DFT results

1. TaRh (No. 123), (101)-oriented surface, d$_{slab}$ = 4.6 Å: PBEsol+DMFT largest lasting magnetic moment of any d shell in the paramagnetic regime 0.048 Bohr magnetons, maximum short-time (τ = 0) d-shell moment 1.259 Bohr magnetons, quasiparticle mass enhancement 1/Z 1.038
2. HfVSi2O7 (C2): PBEsol+DMFT largest lasting magnetic moment of any d shell in the paramagnetic regime 2.943 Bohr magnetons, maximum short-time (τ = 0) d-shell moment 3.005 Bohr magnetons
3. Pd$_5$Ag (No. 123): PBEsol+DMFT largest lasting magnetic moment of any d shell in the paramagnetic regime 0.163 Bohr magnetons, maximum short-time (τ = 0) d-shell moment 0.744 Bohr magnetons, quasiparticle mass enhancement 1/Z 1.272
4. Hf$_3$FeRh$_2$ (No. 123), (110)-oriented surface, d$_{slab}$ = 8.8 Å: PBEsol+DMFT largest lasting magnetic moment of any d shell in the paramagnetic regime 0.374 Bohr magnetons, maximum short-time (τ = 0) d-shell moment 1.751 Bohr magnetons, quasiparticle mass enhancement 1/Z 1.208
5. Cs$_2$Mn$_3$Se$_4$ (No. 72): PBEsol+DMFT (remark: not the ground state) largest lasting magnetic moment of any d shell in the paramagnetic regime 4.802 Bohr magnetons, maximum short-time (τ = 0) d-shell moment 4.823 Bohr magnetons
6. ZrNi$_2$Si$_2$ (No. 139), Re substituting for Ni (Re$_\text{Ni}$), 1 in every 10 substituted: PBEsol+DMFT largest lasting magnetic moment of any d shell in the paramagnetic regime 0.050 Bohr magnetons, maximum short-time (τ = 0) d-shell moment 0.983 Bohr magnetons
7. MgZn$_7$O$_8$ (No. 160), Ni substituting for Zn (Ni$_\text{Zn}$) (site 4 of 7), 1 in every 21 substituted: PBEsol+DMFT largest lasting magnetic moment of any d shell in the paramagnetic regime 1.911 Bohr magnetons, maximum short-time (τ = 0) d-shell moment 1.936 Bohr magnetons
8. CoCu$_6$ (No. 166), (0001)-oriented surface, d$_{slab}$ = 14.4 Å: PBEsol+DMFT largest lasting magnetic moment of any d shell in the paramagnetic regime 0.885 Bohr magnetons, maximum short-time (τ = 0) d-shell moment 1.594 Bohr magnetons, quasiparticle mass enhancement 1/Z 2.289
9. MgCr$_5$Se$_8$ (No. 119), vanadium substituting for Cr (4-fold site), 1 in every 10 substituted: PBEsol+DMFT largest lasting magnetic moment of any d shell in the paramagnetic regime 4.460 Bohr magnetons, maximum short-time (τ = 0) d-shell moment 4.528 Bohr magnetons
10. KRhSe$_2$ (No. 166), Ba substituting for K (Ba$_\text{K}$), Ba doping level: 25%: PBEsol+DMFT largest lasting magnetic moment of any d shell in the paramagnetic regime 0.239 Bohr magnetons, maximum short-time (τ = 0) d-shell moment 1.196 Bohr magnetons
11. Zr$_2$MoGe$_2$ (No. 127), (100)-oriented surface, d$_{slab}$ = 6.8 Å: PBEsol+DMFT largest lasting magnetic moment of any d shell in the paramagnetic regime 0.239 Bohr magnetons, maximum short-time (τ = 0) d-shell moment 1.802 Bohr magnetons, quasiparticle mass enhancement 1/Z 1.074
12. NaFeP (No. 129), (101)-oriented surface, d$_{slab}$ = 6.5 Å: PBEsol+DMFT largest lasting magnetic moment of any d shell in the paramagnetic regime 1.645 Bohr magnetons, maximum short-time (τ = 0) d-shell moment 2.127 Bohr magnetons
13. BaCaMn$_2$O$_5$ (No. 123), neutral Ca-on-Mn antisite (Ca$_\text{Mn}$), 36-atom supercell: PBEsol+DMFT (remark: not the ground state) largest lasting magnetic moment of any d shell in the paramagnetic regime 3.764 Bohr magnetons, maximum short-time (τ = 0) d-shell moment 3.869 Bohr magnetons
14. Mn2GeO4, (010) film, about 14 Å thick, with Co for the outermost Mn: PBEsol+DMFT largest lasting magnetic moment of any d shell in the paramagnetic regime 4.829 Bohr magnetons, maximum short-time (τ = 0) d-shell moment 4.846 Bohr magnetons
15. VMnGaC (P-3m1), Ti substituting for Mn, 1 in 8: PBEsol+DMFT largest lasting magnetic moment of any d shell in the paramagnetic regime 1.465 Bohr magnetons, maximum short-time (τ = 0) d-shell moment 2.319 Bohr magnetons
16. MnZnFe$_4$O$_8$ (No. 216): PBEsol+DMFT largest lasting magnetic moment of any d shell in the paramagnetic regime 4.797 Bohr magnetons, maximum short-time (τ = 0) d-shell moment 4.817 Bohr magnetons
17. FeRh$_4$Si$_2$ (No. 166): PBEsol+DMFT largest lasting magnetic moment of any d shell in the paramagnetic regime 2.798 Bohr magnetons, maximum short-time (τ = 0) d-shell moment 2.955 Bohr magnetons
18. Heusler ScPd$_2$In, Pt substituting for Pd (Pt$_\text{Pd}$), 1 in every 16 substituted: PBEsol+DMFT largest lasting magnetic moment of any d shell in the paramagnetic regime 0.022 Bohr magnetons, maximum short-time (τ = 0) d-shell moment 0.713 Bohr magnetons
19. TiCoSi (No. 62): PBEsol+DMFT largest lasting magnetic moment of any d shell in the paramagnetic regime 0.147 Bohr magnetons, maximum short-time (τ = 0) d-shell moment 1.615 Bohr magnetons, quasiparticle mass enhancement 1/Z 1.249
20. CrNi14Ga (P4/mmm): PBEsol+DMFT largest lasting magnetic moment of any d shell in the paramagnetic regime 2.354 Bohr magnetons, maximum short-time (τ = 0) d-shell moment 3.020 Bohr magnetons
21. Co3Pd, (0001) film, about 8 Å thick: PBEsol+DMFT largest lasting magnetic moment of any d shell in the paramagnetic regime 1.453 Bohr magnetons, maximum short-time (τ = 0) d-shell moment 1.834 Bohr magnetons, quasiparticle mass enhancement 1/Z 3.741
22. Rb$_2$NbCl$_6$ (No. 225), (111)-oriented surface, d$_{slab}$ = 23.0 Å: PBEsol+DMFT largest lasting magnetic moment of any d shell in the paramagnetic regime 0.920 Bohr magnetons, maximum short-time (τ = 0) d-shell moment 1.592 Bohr magnetons
23. V2CoNiSi2 (P-4m2), neutral Co-on-V antisite, 24-atom cell: PBEsol+DMFT largest lasting magnetic moment of any d shell in the paramagnetic regime 1.516 Bohr magnetons, maximum short-time (τ = 0) d-shell moment 1.865 Bohr magnetons
24. Rb$_2$FeI$_4$ (No. 4): PBEsol+DMFT largest lasting magnetic moment of any d shell in the paramagnetic regime 3.875 Bohr magnetons, maximum short-time (τ = 0) d-shell moment 3.893 Bohr magnetons
25. WMo2VSe8 (P3m1), Bi substituting for Mo (site 2 of 2), 1 in 6: PBEsol+DMFT largest lasting magnetic moment of any d shell in the paramagnetic regime 0.642 Bohr magnetons, maximum short-time (τ = 0) d-shell moment 1.894 Bohr magnetons
26. VSnS4 (Imma), (110) surface, 4.9 Å film: PBEsol+DMFT largest lasting magnetic moment of any d shell in the paramagnetic regime 0.280 Bohr magnetons, maximum short-time (τ = 0) d-shell moment 1.777 Bohr magnetons, quasiparticle mass enhancement 1/Z 1.255
27. Mn3N2, (101) film, about 11 Å thick, with Fe for the outermost Mn: PBEsol+DMFT largest lasting magnetic moment of any d shell in the paramagnetic regime 3.060 Bohr magnetons, maximum short-time (τ = 0) d-shell moment 3.381 Bohr magnetons
28. Sr$_2$RuCuO$_6$ (No. 87): PBEsol+DMFT largest lasting magnetic moment of any d shell in the paramagnetic regime 1.646 Bohr magnetons, maximum short-time (τ = 0) d-shell moment 2.217 Bohr magnetons, quasiparticle mass enhancement 1/Z 2.836
29. BaRhSbO6 (P312): PBEsol+DMFT largest lasting magnetic moment of any d shell in the paramagnetic regime 1.342 Bohr magnetons, maximum short-time (τ = 0) d-shell moment 1.851 Bohr magnetons
30. Ta$_2$CrSe$_6$ (No. 12), freestanding sheet, 1L: PBEsol+DMFT largest lasting magnetic moment of any d shell in the paramagnetic regime 2.943 Bohr magnetons, maximum short-time (τ = 0) d-shell moment 3.236 Bohr magnetons
31. Co$_2$PdNi$_2$ (No. 166), (10$\bar{1}$1)-oriented surface, d$_{slab}$ = 4.4 Å: PBEsol+DMFT largest lasting magnetic moment of any d shell in the paramagnetic regime 1.565 Bohr magnetons, maximum short-time (τ = 0) d-shell moment 1.871 Bohr magnetons, quasiparticle mass enhancement 1/Z 4.040
32. Ca$_3$Cu$_2$O$_4$Br$_2$ (No. 139): PBEsol+DMFT largest lasting magnetic moment of any d shell in the paramagnetic regime 0.474 Bohr magnetons, maximum short-time (τ = 0) d-shell moment 0.858 Bohr magnetons, quasiparticle mass enhancement 1/Z 4.380